Calculated properties

RbBrF2 in R-3m, no. 166 (biaxial ε_∥ = -2.25%, (0001) plane) was studied in hybrid DFT (HSE06) (remark: without LO-TO splitting), where its top zone-centre optical mode equals 477 cm⁻¹.

Nb4CN in P-3m1, no. 164 was studied in SevenNet-l3i5 (machine-learned potential), where its isotropic shear modulus μ (Hill approximation) equals 81.81 GPa, its VRH Young's modulus equals 218.3 GPa, its C11 equals 321.7 GPa, its C12 equals 120.0 GPa, its C13 equals 183.7 GPa and its C33 equals 399.4 GPa.

CuBC4N4 in P-43m (-4.5% uniaxial strain along [001], other dimensions held) was studied in evGW0+BSE, where its E_b (lowest direct exciton) equals 1.530 eV, its optical gap (lowest bright exciton) equals 4.365 eV and its n at 589 nm including e–h interaction equals 1.846.

TiHf2Mg in P4/mmm, no. 123 was studied in DFT (LDA), where its volume equals 19.7 Å^3/atom.

SnLa3 in Pm-3m, no. 221 was studied in DFT-PBEsol, where its electrical resistivity at 300 K equals 79.1 μΩ-cm.

Within DFT-PBEsol, Pd3W in I4/mmm, no. 139 (at p = 10 GPa) is found to have a mean density of states in a window of roughly ±0.2 eV centred on E_F of 0.626 states/eV per atom and a mean magnitude of the group velocity on the Fermi surface of 4.083 10⁵ m/s.

SrO in P63/mmc, no. 194 (starting from the P63/mmc structure) was studied in N12, where its calculated band-gap energy equals 2.76 eV. Measurements on SrO (Fm-3m) find a band gap of 5.8 eV.

Within DFT-PBEsol, Ga2CoFe3Cr2C2 in Fmmm, no. 69 is found to have a mean density of states in a window of roughly ±0.4 eV centred on E_F of 0.880 states/eV per atom, a spin polarization ratio near the Fermi energy of -10.21 %, an isotropic shear modulus μ (Hill approximation) of 124.3 GPa, a VRH Young's modulus of 314.9 GPa, a maximum phonon frequency at Γ (simulation cell) of 799.2 cm⁻¹ and a largest atomic spin magnetic moment of 1.078 Bohr magnetons.